{"formula": "O vacancy near the interface of SiO₂ on Si₃N₄", "case": "distance to interface 1 = 2.7 Å, in a-SiO₂, Si coordination number 2", "xc": "TASK", "remark": "one site in one model; shallow levels aren't counted", "stable charge with the Fermi level at the VBM of amorphous Si3N4 [e]": 2, "stable charge with the Fermi level at the CBM of amorphous Si3N4 [e]": -1}